Calculated properties

| compound | system | method | remark | ε(0/-1) − E_VBM, 4H-SiC [eV] |
|---|---|---|---|---|
| interstitial O near the SiO2/4H-SiC interfaces on both polar faces | 0.3 Å deep on the 4H-SiC side of interface 1, Si-face 4H-SiC(0001)/SiO2, 1 C + 1 Si bonds at q = 0, 2 Si bonds at q = -2 | TASK | one site in one model; a metastable level in HSE06; its rebonding leaves an atom further out short of a bond; the same calculation in HSE06 missed its lab check | 2.73 |